r²SCAN run on Ca2CN2BrI (space group Cm, No. 8) finished: softest optical mode frequency at q = 0 (negative if unstable) = 59.70 cm⁻¹, orientationally averaged electronic relative permittivity εr,∞ = 3.280, orientationally averaged refractive index in the long-wavelength limit = 1.811